DFT results

At the r²SCAN+rVV10 level, a (11-1)-oriented surface of Rb3Bi2I6Br3 [#14] shows a specific surface energy of 0.20 J/m².